formula, symmetry, theory, formation energy [eV/atom]
BaSr2PbO5, P-42m, GGA-PBEsol, -2.08